Calculated properties

crystal	theory	remark	n-SBH [eV]	p-SBH [eV]
YB6 (110) on top of InGaAs2 (112) [zincblende (110)]	r²SCAN+rVV10 with HSE06 band edges	this method failed a lab check: a barrier's change between two metals on one substrate	0.403	0.156
Sb (0001) on top of MgTiO3 (0001)	r²SCAN+rVV10 with HSE06 band edges	this method failed a lab check: a barrier's change between two metals on one substrate	2.76	2.50